Formula, Case, Theory, Remark, "Outward kinetic energy of the emitted cobalt atom far from the surface, estimated for a recoil of 6.708 eV [eV]", "Outward kinetic energy of the emitted cobalt atom far from the surface, estimated for a recoil of 8.647 eV [eV]"
clean Co(0001) surface, "recoil ejection of Co from the surface, Co given momentum along the outward surface normal, 9 Co-Co bonds to the rest of the surface, no atom above it, 0.63 nm² cell, 0 K", r2SCAN molecular dynamics, not checked against measurements, 0.30, 2.33